Simulation summary

compound  space group  case  theory  remark  result
dissociative electron attachment to gas-phase RhCl3 yielding RhCl2⁻ + Cl  -  -  CCSD(T)//ωB97X-D3(BJ)  not checked against measurements; a ground state's spin is unsure  0 K thermochemical limit for the reaction -1.32 eV
(430) ruthenium monoaluminide surface  No. 221  vicinal of (110), no reconstruction, lowest-energy step termination at mid-range μ in PBEsol, lowest CN = 8 (Al), Al step excess of +0.5 atoms per period over bulk and terrace contributions  r²SCAN+rVV10 on rescaled PBEsol geometries  not checked against measurements  surface formation energy (chemical potentials midway between the pure elements' limits) 2.57 J/m2
the gas-phase ion-pair formation e⁻ + Ti(O)H2 → Ti(O)H⁺ + H⁻ + e⁻  -  -  r²SCAN-D4//ωB97X-D3(BJ)  not checked against measurements  0 K thermochemical limit for the reaction 9.63 eV
model native oxide of W: a-WO3, 4.1 OH nm⁻²  -  reaction O-H* + HfCpCl3 → O-Hf(C5H5)Cl2* + HCl (HfCpCl3 = trichloro(cyclopentadienyl)hafnium), 1.46 nm² surface unit cell  r²SCAN+rVV10  one patch of a glass that a learned potential made  Bader atomic charge of the O atom taking part in the reaction, at the transition state -1.13 e; Bader atomic charge of the H atom taking part in the reaction, at the transition state 0.45 e; Bader atomic charge of the Hf atom taking part in the reaction, at the transition state 2.42 e; Bader atomic charge of the Cl atom taking part in the reaction, at the transition state -0.47 e
SiCl3N(C(CH3)(NCH(CH3)2))(CH(CH3)2)(ads) on CoSi(100) with Co/Si surface termination  -  -  detailed balance with unit sticking on r²SCAN+rVV10//rev-vdW-DF2  the same calculation in rev-vdW-DF2 missed its lab check on binding energies; a lower, chelated state may have been missed; the slab's lower magnetic state isn't used  log10(k_des/s⁻¹) at 200 °C 6.9; log10(k_des/s⁻¹) at 300 °C 8.9; log10(k_des/s⁻¹) at 400 °C 10.3
clean NiO(100) surface  -  reaction Ni(OCH3)2* + 2 H* (on O) → Ni vacancy holding 2 H + Ni(OCH3)2(g) at a top Ni atom (originally bonded to 5 O), surface unit cell of 1.38 nm²  ωB97M-V//r²SCAN+rVV10  not checked against measurements; another spin state is close in energy  desorption energy of the volatile etch product 3.08 eV
CaGaN  P4/nmm  r2SCAN structure  LAK + Boltzmann transport with a constant relaxation time  the same calculation in r2SCAN missed its lab check on Hall coefficients for a constant mean free path; so anisotropic that a polycrystal's value can lie far from the mean  ordinary Hall coefficient for B ∥ a and ω_cτ ≪ 1 at 295 K (R_H < 0 for electrons) -10.2 ×10⁻¹⁰ m³/C; low-field ordinary Hall coefficient R_H at 295 K for B ∥ c -0.676 ×10⁻¹⁰ m³/C; orientationally averaged weak-field ordinary Hall coefficient at 295 K -7.03 ×10⁻¹⁰ m³/C
Hf–O bond cleavage in Hf(OH)3-OHf(OH)3 (a cluster model of HfO2) by H3PO4 in aqueous solution  -  3 additional explicit water molecules, 1 M etchant, pathway in which the metal first binds the incoming group  PBE0-D3(BJ)/SMD//B3LYP-D4  this method missed its lab check; includes the metal's uptake of water; the metal may hold too few waters; forms with a further bridge, which can be much lower, were left out  G_rel of the reactant complex (RC) at 25 °C, with the infinitely separated reactants set to zero -83.3 kJ mol⁻¹; Gibbs free energy of the first transition state (Hf-O bond formation) relative to the separated reactants at 25 °C -49.3 kJ mol⁻¹; Gibbs free energy of the intermediate (bond intact, new non-water ligand on the metal) relative to the separated reactants at 25 °C -109.2 kJ mol⁻¹; Gibbs free energy change ΔG on going from the separated reactants to the second TS (Hf–O scission) at 25 °C -68.8 kJ mol⁻¹; ΔG(separated reactants → product complex) at 25 °C -72.3 kJ mol⁻¹